Calculated properties

Within HSE06, an Al vacancy (V_Al) in 2H-aluminum nitride (charge 0, spin 3/2, about C3v symmetry, nucleus: N with 3 Al at 1.86 Å, 3.36 Å from the atom with the most spin) is found to have a principal component of A(¹⁴N) with the smallest absolute value of 1.60 MHz, a nitrogen-14 hyperfine interaction tensor eigenvalue with the middle absolute value of 1.60 MHz, a largest-magnitude principal component of the nitrogen-14 hyperfine interaction of 27.2 MHz and a core contribution to A_iso(¹⁴N) of -8.70 MHz.